DFT results

compound  symmetry  system  functional  result
Ag4Hg  Immm  -  DFT-r2SCAN  minimum optical phonon frequency ω_min at the Γ point (imaginary modes negative) 43.78 1/cm
Hf2Ge  I4/mcm  -0.5% uniaxial strain along [110]  PET-MAD-S 1.6 (machine-learned potential)  minimum optical phonon frequency ω_min at the Γ point (imaginary modes negative) 81.63 1/cm
BaSrCu2S2F2  P4mm  +1.2% shear strain between [110] and [001]  DFT-PBEsol  minimum optical phonon frequency ω_min at the Γ point (imaginary modes negative) 66.24 1/cm; ε∞ (isotropic average) 5.700; directionally averaged long-wavelength refractive index 2.388
CaIr2SiGe  I4mm  -  PET-OMAD-S (machine-learned potential)  minimum optical phonon frequency ω_min at the Γ point (imaginary modes negative) 121.8 1/cm